monoclinic hafnium oxide [P2₁/c], Ti_Hf–Oᵢ complex, charge 0, at a 3-fold site of O, C1 symmetry, local vibrational mode: the only one, mainly a stretch of O-O by DFT (r2SCAN) (remark: its lab check passed, but had no case like this) -> harmonic wavenumber 908 cm-1, harmonic wavenumber (¹⁸O in place of ¹⁶O at the defect's O) 883 cm-1, harmonic wavenumber (¹⁸O in place of ¹⁶O at an O 1.48 Å from the defect's O) 883 cm-1
HZO [Pc], Ti_Hf–Hᵢ complex, polar orthorhombic phase, Hf and Zr in alternate (001) planes, charge +1, C1 symmetry, local vibrational mode: the 2nd highest of 2, a bend or wag of H across its bond to O by HSE06 at r2SCAN's lattice -> harmonic wavenumber 954 cm-1
hydrogen-terminated germanium (100)-(2×1) with one hydrogen atom at each end of every dimer, band of the bend of GeH bonded to three Ge (2 modes per cell) at the reacting site before the step Ge-H* + SiMe3(NMe2) → Ge-SiMe3* + HNMe2, cell area 1.3 nm² by r2SCAN+rVV10 -> harmonic wavenumber (intensity-weighted mean) 555 cm-1, harmonic wavenumber with D in place of H 396 cm-1
β-phase Si₃N₄ (0001) surface with areal densities of 6.0 NH₂/nm² and 6.0 NH/nm², band of the free N-H stretch of hydrogen-bonded NH2 bonded to Hf and Si (one mode per cell) at the reacting site after the step N-H* + Hf(OMe)4 → N-Hf(OMe)3* + MeOH, cell area 1.5 nm² by r2SCAN+rVV10 (remark: such values missed their lab check in r2SCAN+rVV10; the product may have lower forms) -> harmonic wavenumber 3493 cm-1, harmonic wavenumber with D in place of H 2560 cm-1
a-SiO₂ (4.1 OH/nm²), band of the C-H stretch of CH2 bonded to C and N (the higher in wavenumber of 2 such; one mode per cell) at the reacting site before the step O-H* + O-Hf(NEtMe)3* → (O)2Hf(NEtMe)2* + HNEtMe (earlier: Hf(NEtMe)4 binds at O-H and loses NEtMe as HNEtMe), cell area 1.5 nm² by rev-vdW-DF2 (remark: such values missed their lab check in r2SCAN+rVV10; one small patch, and a learned potential made the glass) -> harmonic wavenumber 2921 cm-1
hydroxylated α-Al2O3(0001), with 15.3 bridging OH per nm², band of the antisymmetric deformation of SiH3 bonded to O (2 modes per cell) at the reacting site after the step O-H* + SiH3(NSi2H6) → O-SiH3* + disilazane, 1.4 nm² cell by rev-vdW-DF2 (remark: such values missed their lab check in r2SCAN+rVV10; the product may have lower forms) -> harmonic wavenumber (intensity-weighted mean) 922 cm-1
gaseous [CuF]2, name: copper monofluoride dimer by ωB97X-D3(BJ) -> harmonic wavenumber (mode 1 of 6 in ascending order) 81 cm-1, harmonic wavenumber (mode 2 of 6 in ascending order) 167 cm-1, harmonic wavenumber (mode 3 of 6 in ascending order) 195 cm-1, harmonic wavenumber (mode 4 of 6 in ascending order) 344 cm-1, harmonic wavenumber (mode 5 of 6 in ascending order) 484 cm-1, harmonic wavenumber (mode 6 of 6 in ascending order) 641 cm-1
4H-silicon carbide, Bᵢ, 4H polytype, charge +1, C3v symmetry, local vibrational mode: the highest of 2, mostly of atoms other than the defect's B, 2-fold degenerate, in a phonon gap by RPBE at r2SCAN's lattice (remark: its lab check passed, but had no case like this) -> harmonic wavenumber 696 cm-1
otherwise H-terminated Si(001)-2×1, band of the bend of OH bonded to Ge (one mode per cell) at the reacting site after the step H2O(g) → OH* + H* (at the two atoms of one dimer (bare Ge and bare Ge)), cell area 2.4 nm² by r2SCAN+rVV10 (remark: the product may have lower forms) -> harmonic wavenumber 913 cm-1, harmonic wavenumber with D in place of H 679 cm-1
bare Ru(0001), band of the antisymmetric Mo-O stretch of O bonded to Mo and Ru (one mode per cell) at the reacting site after the step MoO2Cl2 → MoO2Cl* + Cl*, 1.0 nm² cell by rev-vdW-DF2 (remark: such values missed their lab check in r2SCAN+rVV10; the product may have lower forms) -> harmonic wavenumber 736 cm-1
sinoite (disilicon dinitride oxide), Vac_O–Hᵢ complex, charge -2, C1 symmetry, local vibrational mode: the only one, mainly a stretch of Si-H by HSE06 at r2SCAN's lattice -> harmonic wavenumber 1831 cm-1
hydroxylated wurtzite ZnO(0001), with 5.6 bridging OH per nm², band of the symmetric Si-C stretch of CH3 bonded to Si (one mode per cell) at the reacting site after the step O-H* + SiMe3(NMe2) → O-SiMe3* + HNMe2, 1.1 nm² cell by r2SCAN+rVV10 (remark: such values missed their lab check in r2SCAN+rVV10; the slab has an unscreened polarization field; the product may have lower forms) -> harmonic wavenumber 609 cm-1, harmonic wavenumber with D in place of H 539 cm-1
B1 magnesium oxide, B_Mg–Na_Mg complex, charge 0, Cs symmetry, local vibrational mode: the 2nd highest of 4 by RPBE at r2SCAN's lattice (remark: its lab check passed, but had no case like this) -> harmonic wavenumber 1072 cm-1
AlN(0001) with Al on-top site coverages θ(NH₂) = 0.75 and θ(NH₃) = 0.25, band of the less bonded N-H stretch of hydrogen-bonded NH2 bonded to Al (3 modes per cell), cell area 1.0 nm² by r2SCAN+rVV10 (remark: the slab has an unscreened polarization field) -> harmonic wavenumber (intensity-weighted mean) 3519 cm-1, harmonic wavenumber with D in place of H 2578 cm-1